Simulation summary

Within r²SCAN, A15 V3Sn (Pm-3n) (-0.5% biaxial strain in the (001) plane) is found to have a DOS within ~0.2 eV of EF of 1.400 states/eV per atom, an E_strained − E_unstrained of 0.780 meV/atom and a mean in-plane stress σ∥ (positive = tensile) of -1.480 GPa. Rb2Sc2F4Br3Cl (I4mm) was studied in PET-MAD-S 1.6 (machine-learned potential), where its bulk modulus K equals 41 GPa. Zr6NiGa2 (P-62m) (at 4 GPa) was studied in PBEsol, where its DOS within ~0.2 eV of EF equals 1.061 states/eV per atom. Ca2CdCuGa6 (C222) was studied in r²SCAN, where its DOS within ~0.4 eV of EF equals 0.260 states/eV per atom, its highest Γ-point phonon frequency of the simulation cell equals 247.2 1/cm and its energy of mixing ΔE_mix (reference states: CaCdGa3 and CaCuGa3, both in space group I-4m2) equals -7.394 meV/atom. Within HSE06, α-AgGaO2 (R-3m) (at 2.5 GPa) is found to have a computed smallest valence-to-conduction band gap at the same k-point of 3.541 eV. Experiment gives AgGaO2 (β, cristobalite structure, Pna21) at ambient pressure a band gap of 2.18 eV. Within PBEsol, CsNO3 (R3m) is found to have a bulk modulus K of 13 GPa. As measured, CsNO3 (P31) has a bulk modulus of 19.2 GPa. ZnGeO3 (C2/m) was studied in PBEsol, where its lowest Γ-point phonon frequency excluding acoustic modes (imaginary reported as negative) equals 93.78 1/cm, its mean κ_lat (T = 300 K) equals 7.342 W/m·K and its average κL at 300 K (isotopically pure) equals 7.431 W/m·K. Within MACE-MPA-0 (machine-learned potential), Rh2FeAl (P4/mmm) (remark: without LO-TO splitting) is found to have an ω_max(Γ) of 293 1/cm.